DFT results

Formula, Symmetry, Theory, Result
HfTi2C3, #71, LDA, formation energy -0.91 eV per atom
Re5V3, #123, PET-OMat-S (machine-learned potential), mean atomic volume 14.3 Å³/atom